Simulation summary

Bi2BeB2O7 (P-421m) by r²SCAN+rVV10 -> bulk modulus B_0 176 GPa
W4PbO12 (Im-3m) by r2SCAN -> ρ(300 K) 15 uOhm cm